Computed values

the reaction MoOCl4(g) + Si3H8(g) → MoSi2(s) + SiCl4(g) + 3 H2(g) + H2O(g); RPBE//rev-vdW-DF2 (remark: this method missed its lab check, putting depositions too far uphill); reaction energy without zero-point or thermal corrections: -3.67 eV; thermodynamic driving force as ΔG of reaction at 200 °C, each gas at 1 bar: -4.93 eV; thermodynamic driving force as ΔG of reaction at 300 °C, each gas at 1 bar: -5.19 eV; thermodynamic driving force as ΔG of reaction at 400 °C, each gas at 1 bar: -5.45 eV
reaction Ir(hfac)(CO)2(g) + 7 H2O(g) → Ir(s) + CF3CHO(g) + 5 CO2(g) + 11/2 H2(g) + 3 HF(g), hfac: hexafluoroacetylacetonate; RPBE//rev-vdW-DF2 (remark: this method missed its lab check, putting depositions too far uphill); reaction energy without zero-point or thermal corrections: -0.17 eV; thermodynamic driving force as ΔG of reaction at 200 °C, each gas at 1 bar: -5.20 eV; thermodynamic driving force as ΔG of reaction at 300 °C, each gas at 1 bar: -6.01 eV; thermodynamic driving force as ΔG of reaction at 400 °C, each gas at 1 bar: -6.83 eV